Simulation summary

formula & symmetry & functional & modulus of rigidity (G) [GPa] & Young's modulus (Y) [GPa] \\
\hline
Y$_{2}$NiGe$_{3}$ & Fddd & DFT-r2SCAN & 64 & 157 \\
Ca$_{2}$Ag$_{3}$AuZr$_{2}$O$_{8}$ & P2 & DFT-r2SCAN & 32 & 87 \\
Ta$_{48}$MnSi$_{15}$ & P1 & DFT-r2SCAN & 93 & 245 \\
SrCuScS$_{3}$ & Cmcm & DFT-r2SCAN & 34 & 87 \\
Bi$_{4}$Si$_{3}$Se$_{12}$ & I$\bar{4}$3d & r²SCAN+rVV10 & 17 & 42 \\
PdTi9O20 & I-4 & r²SCAN+U & 63 & 171 \\
LaZr$_{4}$(CN$_{2}$)$_{2}$N$_{5}$ & R3m & DFT-r2SCAN & 27 & 78 \\
AgGaTeSe & I2$_{1}$2$_{1}$2$_{1}$ & r²SCAN+rVV10 & 16 & 43 \\
Cd2Sn2As3P & C2 & r²SCAN+rVV10 & 27 & 70 \\
SrLu$_{2}$Hf$_{4}$S$_{12}$ & C2/m & r²SCAN+rVV10 & 26 & 65 \\
TaTeSe & Cm & r²SCAN+D4 & 24 & 60 \\
CsRh$_{4}$Zn$_{2}$As$_{2}$ & P4/mmm & r²SCAN+rVV10 & 46 & 113 \\
Bi$_{3}$Co$_{3}$O$_{11}$ & Pn$\bar{3}$ & DFT-r2SCAN & 79 & 205 \\
pyrite-type PtSb2 & Pa-3 & r²SCAN+rVV10 & 71 & 180 \\
ErMgNi & P$\bar{6}$2m & DFT-r2SCAN & 19 & 53 \\
SbP$_{8}$ & P$\bar{1}$ & r²SCAN+rVV10 & 20 & 50 \\
Ti18Al5Sn7N9 & P1 & DFT-r2SCAN & 98 & 241 \\
Ni$_{5}$ZnGe$_{3}$ & P6$_{3}$/mcm & DFT-r2SCAN & 35 & 97 \\
ZnAlMoO$_{4}$ & P$\bar{4}$m2 & DFT-r2SCAN & 95 & 248 \\
Ga$_{15}$RhON$_{15}$ & Cm & DFT-r2SCAN & 102 & 259 \\
lithium antimonate & R3c & DFT-r2SCAN & 111 & 268 \\
Al$_{3}$SbAs$_{2}$ & Imm2 & r²SCAN+rVV10 & 40 & 100 \\
lead nickel vanadate & R$\bar{3}$ & r²SCAN+U & 42 & 109 \\
Ti$_{4}$Al$_{2}$Bi & I4/mmm & DFT-r2SCAN & 40 & 107 \\
Fe$_{26}$Pt$_{3}$ & R$\bar{3}$m & DFT-r2SCAN & 73 & 193 \\
Sc8B8N3Cl & P3m1 & DFT-r2SCAN & 158 & 364 \\
Fe$_{3}$CuAl$_{4}$ & P1 & DFT-r2SCAN & 51 & 134 \\
Hf3NbC4 & Pm-3m & DFT-r2SCAN & 207 & 493 \\
ZnAlSbTe & R3m & r²SCAN+rVV10 & 29 & 73 \\
BaTcO$_{3}$ & Pm$\bar{3}$m & DFT-r2SCAN & 103 & 259 \\
Ru$_{3}$Al$_{2}$Si$_{2}$ & I4/mmm & DFT-r2SCAN & 120 & 304 \\
FeNi15Cu4 & P4/n & DFT-r2SCAN & 92 & 240 \\